HSE06 hybrid DFT run on HInO₄Se (P1̄, #2) finished: calculated Eg = 5.13 eV
r2SCAN meta-GGA run on RhPt2 (Immm), (012) surface finished: work function φ = 5.26 eV